DFT-r2SCAN run on Sn2Al2S5 (Pna21) finished: Kurtz–Perry effective second-harmonic generation coefficient dKP = 13.6 pm/V, maximum SHG coefficient d for parallel pump and harmonic polarizations = 22.9 pm/V, Miller's delta = 0.069 pm/V
DFT-r2SCAN run on tetragonal silver indium sulfide finished: Kurtz–Perry effective second-harmonic generation coefficient dKP = 11.7 pm/V, maximum SHG coefficient d for parallel pump and harmonic polarizations = 15.9 pm/V, Miller's delta = 0.065 pm/V
DFT-r2SCAN run on iodargyrite (silver iodide) finished: Kurtz–Perry effective second-harmonic generation coefficient dKP = 2.39 pm/V, maximum SHG coefficient d for parallel pump and harmonic polarizations = 3.58 pm/V, Miller's delta = 0.048 pm/V
DFT-r2SCAN run on RuSbAs (Pmn21) finished: Kurtz–Perry effective second-harmonic generation coefficient dKP = 145 pm/V, maximum SHG coefficient d for parallel pump and harmonic polarizations = 226 pm/V, Miller's delta = 0.017 pm/V
DFT-r2SCAN run on SbB3O6 (C2) finished: Kurtz–Perry effective second-harmonic generation coefficient dKP = 1.15 pm/V, maximum SHG coefficient d for parallel pump and harmonic polarizations = 1.59 pm/V, Miller's delta = 0.102 pm/V
DFT-r2SCAN run on Nb3Y11O24 (P1) finished: Kurtz–Perry effective second-harmonic generation coefficient dKP = 0.69 pm/V, maximum SHG coefficient d for parallel pump and harmonic polarizations = 1.13 pm/V, Miller's delta = 0.020 pm/V
DFT-r2SCAN run on Ti2ZrO6 (Cm) finished: Kurtz–Perry effective second-harmonic generation coefficient dKP = 6.40 pm/V, maximum SHG coefficient d for parallel pump and harmonic polarizations = 9.35 pm/V, Miller's delta = 0.076 pm/V
DFT-r2SCAN run on Y2CuAuO4 (P-6m2) finished: Kurtz–Perry effective second-harmonic generation coefficient dKP = 0.80 pm/V, maximum SHG coefficient d for parallel pump and harmonic polarizations = 1.16 pm/V, Miller's delta = 0.014 pm/V
DFT-r2SCAN run on CdMg3Te4 (P-4m2) finished: Kurtz–Perry effective second-harmonic generation coefficient dKP = 15.3 pm/V, maximum SHG coefficient d for parallel pump and harmonic polarizations = 20.9 pm/V, Miller's delta = 0.171 pm/V
DFT-r2SCAN run on lead tetraborate (Pmn21) finished: Kurtz–Perry effective second-harmonic generation coefficient dKP = 1.50 pm/V, maximum SHG coefficient d for parallel pump and harmonic polarizations = 2.14 pm/V, Miller's delta = 0.077 pm/V
DFT-r2SCAN run on silver sulphide (P4/nmm) finished: Kurtz–Perry effective second-harmonic generation coefficient dKP = 0.00 pm/V, maximum SHG coefficient d for parallel pump and harmonic polarizations = 0.00 pm/V
DFT-r2SCAN run on ZnMg2As2 (P3m1) finished: Kurtz–Perry effective second-harmonic generation coefficient dKP = 15.2 pm/V, maximum SHG coefficient d for parallel pump and harmonic polarizations = 28.7 pm/V, Miller's delta = 0.016 pm/V
DFT-r2SCAN run on Ba2Zn2O2TeSe (P3m1) finished: Kurtz–Perry effective second-harmonic generation coefficient dKP = 2.49 pm/V, maximum SHG coefficient d for parallel pump and harmonic polarizations = 5.59 pm/V, Miller's delta = 0.032 pm/V
DFT-r2SCAN run on KN3H8 (C2221) finished: Kurtz–Perry effective second-harmonic generation coefficient dKP = 0.08 pm/V, maximum SHG coefficient d for parallel pump and harmonic polarizations = 0.11 pm/V, Miller's delta = 0.024 pm/V
DFT-r2SCAN run on MgGeN2 (I-42d) finished: Kurtz–Perry effective second-harmonic generation coefficient dKP = 3.32 pm/V, maximum SHG coefficient d for parallel pump and harmonic polarizations = 4.53 pm/V, Miller's delta = 0.064 pm/V
DFT-r2SCAN run on InTaF6 (P1) finished: Kurtz–Perry effective second-harmonic generation coefficient dKP = 0.15 pm/V, maximum SHG coefficient d for parallel pump and harmonic polarizations = 0.26 pm/V, Miller's delta = 0.031 pm/V
DFT-r2SCAN run on S12A7 (I-4) finished: Kurtz–Perry effective second-harmonic generation coefficient dKP = 0.21 pm/V, maximum SHG coefficient d for parallel pump and harmonic polarizations = 0.28 pm/V, Miller's delta = 0.042 pm/V
DFT-r2SCAN run on CaAl2SiN4 (Pmn21) finished: Kurtz–Perry effective second-harmonic generation coefficient dKP = 1.33 pm/V, maximum SHG coefficient d for parallel pump and harmonic polarizations = 2.22 pm/V, Miller's delta = 0.033 pm/V
DFT-r2SCAN run on AlLa3O6 (Cmc21) finished: Kurtz–Perry effective second-harmonic generation coefficient dKP = 0.98 pm/V, maximum SHG coefficient d for parallel pump and harmonic polarizations = 1.52 pm/V, Miller's delta = 0.040 pm/V
DFT-r2SCAN run on YSi3N5 (P212121) finished: Kurtz–Perry effective second-harmonic generation coefficient dKP = 0.98 pm/V, maximum SHG coefficient d for parallel pump and harmonic polarizations = 1.34 pm/V, Miller's delta = 0.018 pm/V
DFT-r2SCAN run on Al5CuS8 (F-43m) finished: Kurtz–Perry effective second-harmonic generation coefficient dKP = 5.04 pm/V, maximum SHG coefficient d for parallel pump and harmonic polarizations = 6.88 pm/V, refractive index = 2.474, Miller's delta = 0.038 pm/V
DFT-r2SCAN run on SLAO (I4mm) finished: Kurtz–Perry effective second-harmonic generation coefficient dKP = 2.28 pm/V, maximum SHG coefficient d for parallel pump and harmonic polarizations = 3.39 pm/V, Miller's delta = 0.084 pm/V
DFT-r2SCAN run on Ca2GeP2 (Cmc21) finished: Kurtz–Perry effective second-harmonic generation coefficient dKP = 50.4 pm/V, maximum SHG coefficient d for parallel pump and harmonic polarizations = 96.4 pm/V, Miller's delta = 0.048 pm/V
DFT-r2SCAN run on ZnCu2SiTeS3 (Cm) finished: Kurtz–Perry effective second-harmonic generation coefficient dKP = 20.4 pm/V, maximum SHG coefficient d for parallel pump and harmonic polarizations = 43.7 pm/V, Miller's delta = 0.068 pm/V
DFT-r2SCAN run on Bi10O24Se3 (C2) finished: Kurtz–Perry effective second-harmonic generation coefficient dKP = 1.08 pm/V, maximum SHG coefficient d for parallel pump and harmonic polarizations = 1.93 pm/V, Miller's delta = 0.021 pm/V
DFT-r2SCAN run on aluminum antimonide (F-43m) finished: Kurtz–Perry effective second-harmonic generation coefficient dKP = 53.4 pm/V, maximum SHG coefficient d for parallel pump and harmonic polarizations = 73.0 pm/V, refractive index = 3.186, Miller's delta = 0.070 pm/V; vs lab value: refractive index = 3.2 (298 K)
DFT-r2SCAN run on GaSb3P6O24 (R3) finished: Kurtz–Perry effective second-harmonic generation coefficient dKP = 0.10 pm/V, maximum SHG coefficient d for parallel pump and harmonic polarizations = 0.12 pm/V, Miller's delta = 0.017 pm/V
DFT-r2SCAN run on Mo3Ag2Te3O16 (C2) finished: Kurtz–Perry effective second-harmonic generation coefficient dKP = 5.06 pm/V, maximum SHG coefficient d for parallel pump and harmonic polarizations = 8.62 pm/V, Miller's delta = 0.092 pm/V
DFT-r2SCAN run on MgCaSi2P4 (I-4) finished: Kurtz–Perry effective second-harmonic generation coefficient dKP = 18.4 pm/V, maximum SHG coefficient d for parallel pump and harmonic polarizations = 25.1 pm/V, Miller's delta = 0.043 pm/V
DFT-r2SCAN run on silver thiophosphate (Pmn21) finished: Kurtz–Perry effective second-harmonic generation coefficient dKP = 8.79 pm/V, maximum SHG coefficient d for parallel pump and harmonic polarizations = 17.2 pm/V, Miller's delta = 0.055 pm/V
DFT-r2SCAN run on Nd2Be2SiO7 (P-421m) finished: Kurtz–Perry effective second-harmonic generation coefficient dKP = 0.46 pm/V, maximum SHG coefficient d for parallel pump and harmonic polarizations = 0.63 pm/V, Miller's delta = 0.030 pm/V
DFT-r2SCAN run on YScCF2 (P3m1) finished: Kurtz–Perry effective second-harmonic generation coefficient dKP = 12.7 pm/V, maximum SHG coefficient d for parallel pump and harmonic polarizations = 18.1 pm/V, Miller's delta = 0.080 pm/V